DFT results

At the r²SCAN level, intermetallic Fe4Co (R-3m, #166) shows a V/N of 11.5 Å³/atom.
According to r²SCAN, β-CaCu (Pnma) has an average Bader volume of Ca of 16.3 Å^3 and an average Bader volume of Cu of 30.9 Å^3.